Simulation summary

MoSi2 [I4/mmm], C11b structure, in tension along [001], other stresses relaxed by r²SCAN -> Mo-Si bond length (most elongated bond of this type) under a tensile strain of 0% 2.621 Å, Mo-Si bond length (most elongated bond of this type) under a tensile strain of 1% 2.649 Å, Mo-Si bond length (most elongated bond of this type) under a tensile strain of 2.5% 2.691 Å, Mo-Si bond length (most elongated bond of this type) under a tensile strain of 5% 2.764 Å, Mo-Si bond length (most elongated bond of this type) under a tensile strain of 7.5% 2.841 Å